compound  symmetry  theory  result
Mg₂PdAu  Fm-3m  r²SCAN  interband ε2 at 0.5 eV 28; interband ε2 at 0.75 eV 29; interband ε2 at 1 eV 22; interband ε2 at 1.25 eV 8.5; interband ε2 at 1.5 eV 4.3; interband ε2 at 2 eV 5.8
Ba2PtZn3Ga4  P-4m2  r²SCAN  interband ε2 at 0.5 eV 58; interband ε2 at 0.75 eV 40; interband ε2 at 1 eV 27; interband ε2 at 1.25 eV 31; interband ε2 at 1.5 eV 27; interband ε2 at 2 eV 16
CoRu₄Ir₄  I4/mmm  r²SCAN  interband ε2 at 3 eV 22; interband ε2 at 5 eV 6.0
Sc4PTeSe2  P2/m  r²SCAN  interband ε2 at 3 eV 5.5; interband ε2 at 5 eV 8.9
Ti₄Ir₅Ga  P4/mmm  r²SCAN  interband ε2 at 3 eV 23; interband ε2 at 5 eV 14
Ti3TaC4  Pm-3m  r²SCAN  interband ε2 at 3 eV 18; interband ε2 at 5 eV 11
Y₂Au₃Ga₅  P-4m2  r²SCAN  interband ε2 at 3 eV 15; interband ε2 at 5 eV 6.3
Sc₄Rh₂PtAu  R-3m  r²SCAN  interband ε2 at 0.5 eV 48; interband ε2 at 0.75 eV 29; interband ε2 at 1 eV 11; interband ε2 at 1.25 eV 6.1; interband ε2 at 1.5 eV 6.9; interband ε2 at 2 eV 7.1
Hf₅TaC₄  C2/m  r²SCAN  interband ε2 at 0.5 eV 53; interband ε2 at 0.75 eV 48; interband ε2 at 1 eV 31; interband ε2 at 1.25 eV 22; interband ε2 at 1.5 eV 19; interband ε2 at 2 eV 16
HoCuAl  P-62m  r²SCAN  interband ε2 at 3 eV 13; interband ε2 at 5 eV 6.7
Ni5SiP  P4/mmm  r²SCAN  interband ε2 at 3 eV 8.2; interband ε2 at 5 eV 7.4
La₂Pt₄Ga₃P  P-4m2  r²SCAN  interband ε2 at 3 eV 7.8; interband ε2 at 5 eV 8.1